Computed values

MgLaSc2Pd4 (R-3m), Ta substituting for Sc, 1 in 8 by r²SCAN+SOC -> average DOS within approximately ±0.4 eV of the Fermi level 0.620 states/eV per atom
Mg2Si (Pnma) by DFT-HSE06 -> average DOS within approximately ±0.4 eV of the Fermi level 0.139 states/eV per atom